clean Ru(0001) surface, reaction Ru(chd)(CO)3 → C9H7O3Ru* + H* (by C-H scission; Ru(chd)(CO)3 = tricarbonyl(1,3-cyclohexadiene)ruthenium) at a full inhibitor layer of 3-hexyne (bound by hexyne → C6H9* + ½ H2; 3.2 per nm²), less one molecule per cell,, 1.57 nm² of surface per supercell
functional: r2SCAN+rVV10
remark: not checked against measurements; a product has no bond to the surface, and might desorb
reaction energy to the adsorbed products, relative to the separated reactants: 0.39 eV

clean Mo(110) surface, reaction MoO2Cl2 → MoO2Cl* + Cl* at a full inhibitor layer of pivalic acid (bound by tBuCOOH → C5H9O* + O* + ½ H2; 2.6 per nm²), 1.54 nm² of surface per supercell
functional: r2SCAN+rVV10
remark: not checked against measurements
reaction energy to the adsorbed products, relative to the separated reactants: -1.41 eV

the reaction SiH4* + Br* → SiH3* + HBr* on Si-terminated TaSi2(10-12)
functional: r2SCAN+rVV10//rev-vdW-DF2
remark: not checked against measurements
energy of reaction with all species adsorbed separately: 1.25 eV

clean Ir(111), reaction SiH4 → SiH3* + H* (dissociative adsorption), slab model with a 1.02 nm² lateral cell
functional: r2SCAN+rVV10
remark: not checked against measurements; other bonds change too
reaction energy relative to the separated reactants: -2.78 eV

*WO$_{2}$Cl → *WOCl + *O over W(110)
functional: optB88-vdW//rev-vdW-DF2
remark: this method puts whole depositions too far uphill
energy of reaction with all species adsorbed separately: -0.87 eV

amorphous HfO2 with 6.7 OH per nm², reaction O-H* + Ru(EtCp)2 → O-Ru(EtCp)* + EtCpH (Ru(EtCp)2 = bis(ethylcyclopentadienyl)ruthenium) at a full inhibitor layer of butanethiol (bound by BuSH + OH* → C4H9S* + H2O; 3.3 per nm²), less one molecule per cell,, 1.19 nm² cell
functional: HSE06-D3(BJ)//r2SCAN+rVV10
remark: not checked against measurements; one patch of a glass that a learned potential made
reaction energy to the adsorbed products, relative to the separated reactants: 0.46 eV
overall energy change of reaction from isolated reactants to isolated products: 2.01 eV

amorphous SiO2 with 4.1 OH per nm², reaction O-H* + SiMe(NMe2)3 → O-SiMe(NMe2)2* + HNMe2 (SiMe(NMe2)3 = tris(dimethylamino)(methyl)silane), 1.45 nm² cell
functional: optB88-vdW//r2SCAN+rVV10
remark: not checked against measurements; one patch of a glass that a learned potential made; the slab has a lower form
reaction energy to the adsorbed products, relative to the separated reactants: -1.79 eV
overall energy change of reaction from isolated reactants to isolated products: -1.46 eV
byproduct desorption energy, E$_{des}$: 0.32 eV

surface reaction CH$_{2}$OH_ads → HCHO_ads + H_ads on C54-type TiSi$_{2}$(131) terminated by both Si and Ti atoms (axis convention a < b < c)
functional: r2SCAN+rVV10//rev-vdW-DF2
remark: not checked against measurements
energy of reaction with all species adsorbed separately: -0.58 eV

Rh(111) bearing 1.0 terrace Cl per nm², etch step *Rh + *Cl → RhCl(g) (the Rh is an adatom, and takes Cl from the terrace), periodic surface cell, 0.99 nm² in area
functional: rev-vdW-DF2//r2SCAN+rVV10
remark: not checked against measurements; its electronic state is in doubt; r2SCAN+rVV10's magnetism here may be an artefact
reaction energy to the adsorbed products, before desorption: -0.02 eV

2×1-reconstructed Si(001) with rebonded SB steps, otherwise H-terminated, reaction SnCl4(g) → SnCl3* + Cl* (dissociative adsorption) at the two atoms of the upper terrace's last dimer (bare Si and bare Si), slab model with a 4.73 nm² lateral cell
functional: RPBE//r2SCAN+rVV10
remark: not checked against measurements; a bare dimer is flat rather than buckled in some state
reaction energy relative to the separated reactants: -2.26 eV

otherwise adsorbate-free Si(001) 2×1 surface with one C atom in the subsurface directly under the adsorption site, reaction Cl* + H* → HCl(g) (recombinative desorption) at the two atoms of one dimer (Si-Cl and Si-H), slab model with a 2.36 nm² lateral cell
functional: RPBE//r2SCAN+rVV10
remark: not checked against measurements
reaction energy with products at infinite separation: 2.47 eV

the reaction Al(CH3CH(CH2)CH3)2(Cp)* → Al(CH3CH(CH2)CH3)(Cp)* + CH3CH(CH2)CH3* on Al/Co-terminated CoAl(110)
functional: optB88-vdW//rev-vdW-DF2
remark: this method puts whole depositions too far uphill; the program warned about an electronic state
energy of reaction with all species adsorbed separately: -0.43 eV

amorphous Si$_{3}$N$_{4}$, surface groups: 4.3 NH$_{2}$/nm² + 4.3 NH/nm², reaction N-H* + SiMe3(NMe2) → N-SiMe3* + HNMe2 (SiMe3(NMe2) = (dimethylamino)trimethylsilane), 1.16 nm² of surface per supercell
functional: HSE06-D3(BJ)//r2SCAN+rVV10
remark: not checked against measurements; its edge-sharing tetrahedra may be unusually reactive; one patch of a glass that a learned potential made; the slab has a lower form
reaction energy to the adsorbed products, relative to the separated reactants: -1.07 eV
overall energy change of reaction from isolated reactants to isolated products: -0.54 eV
byproduct desorption energy, E$_{des}$: 0.53 eV

the reaction COOH* → COH* + O* on Cu(111)
functional: optB88-vdW//rev-vdW-DF2
remark: not checked against measurements
energy of reaction with all species adsorbed separately: 1.38 eV

model native oxide of Cu: Cu$_{2}$O(100), bridging OH coverage 5.6 per nm², reaction O-H* + HfCpCl3 → O-Hf(C5H5)Cl2* + HCl (HfCpCl3 = trichloro(cyclopentadienyl)hafnium), 1.43 nm² of surface per supercell
functional: rev-vdW-DF2//r2SCAN+rVV10
remark: not checked against measurements
reaction energy to the adsorbed products, relative to the separated reactants: -0.60 eV
overall energy change of reaction from isolated reactants to isolated products: -0.47 eV
byproduct desorption energy, E$_{des}$: 0.13 eV